crystal & symmetry & theory & result \\
\hline
Fe2IrAl & F-43m & r2SCAN + SOC & orbital magnetic moment of iridium with spins along the a axis 0.046 μ_B; orbital magnetic moment of aluminum with spins along the a axis 0.005 μ_B \\
AlV₄SiC₂ & P6̄m2, #187 & r2SCAN & formation energy -0.6 eV/atom \\
Mo₂V & Cmcm, #63 & r2SCAN & average Bader volume of V 10.8 Å3; average Bader volume of Mo 16.7 Å3 \\
Rb₂SiBrCl₅ & I4mm, #107 & HSE06 & theoretical band gap 3.8 eV \\
SrAtF & P4/nmm, #129 & r2SCAN + SOC & spin splitting of the valence band 0.00 meV; linear-in-k valence-band spin-splitting parameter 0.00 eV Å; conduction-electron spin splitting 0.00 meV; CB spin-splitting coefficient α 0.00 eV Å \\
Zn₂MgLa & Fm3̄m, #225 & r2SCAN & spectral reflectance R(λ) at 450 nm 58 %; spectral reflectance R(λ) at 550 nm 58 %; spectral reflectance R(λ) at 633 nm 67 %; spectral reflectance R(λ) at 650 nm 68 % \\
Ta2NbMn9 & P1 & r2SCAN & resistivity × MFP, worst axis 30.0 ×10⁻¹⁶ Ω m²; degree of spin polarization of the current -13 % \\
CuYLa₂S₅ & Pnma, #62 & HSE06 & theoretical smallest direct gap 1.52 eV; theoretical band gap with SOC 1.51 eV \\
RaCr₂P₄O₁₄ & P1̄, #2 & r2SCAN+U & highest spin moment in any atom-centred sphere 2.42 μ_B \\
SnZr₃O & Cmcm, #63 & r2SCAN & Fermi-level density of states 0.56 per eV per atom \\
TiW₃P₆O₂₄ & P1, #1 & r2SCAN+U & theoretical band gap 1.4 eV \\
AlRh₂Y & Fm3̄m, #225 & r2SCAN & bulk modulus 152 GPa \\
Pb₄Ni₃La₄ & R3, #146 & r2SCAN & resistivity × MFP, worst axis 39.5 ×10⁻¹⁶ Ω m² \\
MnTlRbCl₄ & P2₁/m, #11 & r2SCAN+U+rVV10 & net spin moment 0.0 μB per atom \\
K2IF5 & P-1 & r2SCAN & formation energy -2.2 eV/atom \\
C₁₅H₁₁ClN₄ & P1̄, #2 & r2SCAN+rVV10 & electron density-of-states effective mass 6.9 m_e; N_c at room temperature 4.5e+20 cm⁻³; E_CB2 − E_CB1 0.00 eV; m_h* 2.4 m_e; DOS effective mass m*_DOS (holes) 7.1 m_e; effective density of states in the valence band at room temperature 4.7e+20 cm⁻³ \\
TaCaRbS₄ & P2₁/m, #11 & r2SCAN+rVV10 & electron density-of-states effective mass 2.0 m_e; N_c at room temperature 7e+19 cm⁻³; E_CB2 − E_CB1 0.23 eV; m_h* 1.5 m_e; DOS effective mass m*_DOS (holes) 3.5 m_e; effective density of states in the valence band at room temperature 1.6e+20 cm⁻³ \\
Li2SrSiO4 & P3121 & r2SCAN & elastic stiffness constant C11 170 GPa; elastic stiffness constant C12 53.5 GPa; elastic stiffness constant C13 55.0 GPa; elastic stiffness constant C33 202 GPa; elastic stiffness constant C44 63.5 GPa; elastic stiffness constant C14 8.4 GPa \\
RuFeLa & Imma, #74 & r2SCAN & resistivity × MFP, worst axis 25.3 ×10⁻¹⁶ Ω m² \\
YCe₂K₃S₆ & C2/m, #12 & r2SCAN+rVV10 & energy separation to the next valence band of the same spin 0.00 eV; absolute VBM↑–VBM↓ separation 2.06 eV \\
Fe₂La₂I & P6₃/mmc, #194 & r2SCAN+rVV10 & highest spin moment in any atom-centred sphere 2.33 μ_B; stabilization energy of the best altermagnetic state over the best competing magnetic state -17 meV per magnetic atom \\
RuSc₂ & I4/mmm, #139 & r2SCAN & average Sc Bader charge 1.31 e; average Ru Bader charge -2.61 e \\
FrFeCr2O8 & P-3 & r2SCAN+U shifted to the HSE06 gap & direct-transition absorption onset at α = 1 × 10⁴ cm⁻¹ 3.47 eV; theoretical optical absorption onset relative to E_g 0.22 eV; direct-transition absorption onset at α = 10 × 10⁴ cm⁻¹ 3.68 eV; direct-transition absorption coefficient α(589 nm) 0.00 per μm; theoretical maximum power conversion efficiency of a 0.5 μm thick solar cell from direct absorption 1.6 % \\
BePa₂B₁₀ & Pbam, #55 & r2SCAN & resistivity × MFP, worst axis 15.5 ×10⁻¹⁶ Ω m² \\